Simulation summary

SbCl + Cl⁺ + 2e⁻ channel in the electron ionization of gas-phase SbCl2 by r2SCAN-D4//ωB97X-D3(BJ) (remark: not checked against measurements) => thermodynamic threshold energy at 0 K 16.30 eV
dried amorphous SiO2 substrate with exposed, strained silicon sites and 1.4 × 10¹⁴ free OH groups per cm², O atom (in C7H5CoO2; bonded to C; accepting an H bond from O) of reacted CoCp(CO)2 (inserted into a surface Si-O bond), adsorption density 0.69 nm⁻² by r2SCAN ΔSCF on r2SCAN+rVV10 geometries (remark: not checked against measurements; one small patch, and a learned potential made the glass; the surface is metastable, as it has a lower form; other products may be lower) => core-level O 1s binding-energy shift (relative to O bonded to C in gaseous CoCp(CO)2) 0.54 eV, initial-state part of the O 1s shift (relative to O bonded to C in gaseous CoCp(CO)2) 1.29 eV, final-state (screening) part of the O 1s shift (relative to O bonded to C in gaseous CoCp(CO)2) -0.75 eV
wurtzite GaN (P63mc), Na on Ga's site by HSE06 => minimum Na–N interatomic distance in charge state -2 2.16 Å, off-centre displacement of the Na atom at charge -2 0.00 Å
the reaction MoCl4(g) + 4/3 SiH3CH3(g) → Mo(s) + 4/3 SiCl3CH3(g) + 2 H2(g) by ωB97M(2) with measured sublimation enthalpies (remark: the same calculation in ωB97M-V missed its lab check) => 298 K reaction enthalpy -3.85 eV
amorphous Ga2O3, Ga atom (bonded to 4 O; 3.27 Å from the defect) at interstitial H (charge -1; as a hydroxyl; nearest metals Ga at 2.3 Å, Ga at 2.5 Å, Ga at 2.6 Å, Ga at 2.9 Å and Ga at 3.2 Å) by HSE06 on r2SCAN geometries (remark: such values missed their lab check; a learned potential made the glass; metals trap two of the electrons, and in HSE06 such forms are almost never as stable as charge +1; includes a lasting rearrangement of the glass) => gallium-71 quadrupolar coupling C_Q 22.4 MHz
isolated Ga atom dissolved in a-SiOC (9% C, no H), q = +1, ensemble mean over amorphous models, lowest-energy site in each by r²SCAN (remark: the glass is a bond-switching model) => Bader charge of Ga 0.88 e, total spin magnetic moment 0 μB
interstitial hydrogen in amorphous gallium zinc oxide (Ga:Zn = 5:1), q = -1, H–Ga = 1.68 and 1.97 Å, nearest O at 2.40 Å from H by r²SCAN (remark: a learned potential made the glass; this method's wavenumbers just missed their lab check) => maximum harmonic vibrational wavenumber of H 1557 cm-1, Bader charge of H -0.49 e
amorphous WO3 with 4.1 OH/nm² (model of the native oxide on W), MoO2Cl2 adsorbed on a full inhibitor layer of (dimethylamino)trimethylsilane (bound by SiMe3(NMe2) + H* → SiC3H9* + C2H7N; 2.7 per nm²), less one molecule per cell,, 1.46 nm² periodic slab model by r2SCAN+rVV10 (remark: one patch of a glass that a learned potential made) => shortest distance from the molecule's Mo to the surface's O 2.40 Å, vertical position of the precursor's Mo atom relative to the topmost non-hydrogen atom of the unperturbed layer, positive above 0.1 Å, q_Bader of the adsorbed molecule -0.03 e